{"formula": "bare monoclinic-phase HfO2 (-111) substrate", "case": "surface Hf atom (bonded to 6 O, and to C of the adsorbate; 1.3 Å below the adsorbate-free surface's top heavy atom; one of 3 alike) beside intact adsorbed MgCp2, surface concentration Γ = 0.76 nm⁻²", "xc": "HSE06 ΔSCF on r2SCAN+rVV10 geometries", "remark": "its lab check passed, but had no case like this; partly dissociated, with a bond stretched by over 18%; less sure for a transition metal in a compound", "Hf 4f7/2 core-level shift with respect to the substrate line [eV]": 0.10}